Computed values

HfSe2/Al2Se3 heterobilayer with polar α-In2Se3-type Al2Se3, (1×1) on (1×1), polar sheet strained to be commensurate, its out-of-plane polarisation away from the HfSe2 stacked on its six-fold coordinated side / HSE06-D3(BJ) on r2SCAN+rVV10 geometries (remark: not checked against measurements) / V(top vacuum) − V(bottom vacuum) -1.979 V
heterostructure of monolayer HfSe2 on polar monolayer CuBiP2Se6, √3×√3 on 1×1, 30° twist, polar layer lattice-matched by strain, its polarization P directed away from HfSe2, contact at its Cu-free surface / optB86b-vdW (remark: not checked against measurements) / V(top vacuum) − V(bottom vacuum) -0.424 V